{"compound": "dehydrated amorphous SiO2 with 1.4 free OH groups per nm² and strained, exposed Si atoms", "system": "reaction SiCl4 → SiCl3* + Cl*, 1.45 nm² supercell, gas pressure 10 Pa", "method": "transition-state theory on r2SCAN+rVV10", "remark": "this method missed its lab check on sticking probabilities; one patch of a glass that a learned potential made; the slab has a lower form; with estimated vibrations", "log10 of the net rate per site in s⁻¹, ignoring competing reactions (150 °C)": -6.2, "log10 of the net rate per site in s⁻¹, ignoring competing reactions (250 °C)": -5.0, "log10 of the net rate per site in s⁻¹, ignoring competing reactions (350 °C)": -4.2, "log10 of the net rate per site in s⁻¹, ignoring competing reactions (450 °C)": -3.6}